Calculated properties

calcium peroxide (CaO2) (space group Pna21, No. 33), -3% equibiaxial strain in (001), other strain components zero by BLYP => strain energy 16.27 meV atom⁻¹, average of the two in-plane principal stresses (tension taken as positive) -6.911 GPa